Simulation summary

Crystal	Case	Method	Remark	Molecular adsorption energy (negative if bound) [eV]
bare (110) face of molybdenum	bis(ethylbenzene)molybdenum adsorbed on a full inhibitor layer of trimethoxy(propyl)silane (bound by Si(nPr)(OMe)3 → SiC5H13O2* + CH2O* + ½ H2; 2.0 per nm²), simulation cell cross-section 1.54 nm²	optB88-vdW//r2SCAN+rVV10	not checked against measurements	-1.10
non-crystalline SiO$_2$ with 4.1 surface OH groups per square nanometer	isopropoxodimethylaluminium adsorbed on a full inhibitor layer of acetic acid (bound by AcOH + OH* → C2H3O2* + H2O; 3.4 per nm²), simulation cell cross-section 1.45 nm²	optB88-vdW//r2SCAN+rVV10	not checked against measurements; one patch of a glass that a learned potential made; the slab has a lower form	-1.53